We ran LAK on r2SCAN geometries on an O atom (bonded to 2 In and 1 Ga; 3.09 Å from the defect) at an O vacancy holding one H (charge -1; as H on metal; the missing O was bonded to 1 In, 1 Ga and 1 Zn; nearest metals In at 1.6 Å, Ga at 1.7 Å, Zn at 2.5 Å, Zn at 2.7 Å and Ga at 3.7 Å) in InGaZnO4 (amorphous) (remark: such values missed their lab check; a learned potential made the glass; metals trap two of the electrons, and in HSE06 such forms are almost never as stable as charge +1) and found that its ¹⁷O quadrupolar coupling constant C_Q is 4.52 MHz.